Formula; Symmetry; Functional; Remark; Sr₂CaAl₇–Sr₂CdAl₇ mixing energy (P4̄m2 endmembers as reference) [meV atom⁻¹]
Sr₄CaCdAl₁₄; I4̄2m; TPSS; doubtful: it includes the strain energy of another functional's geometry; 11.24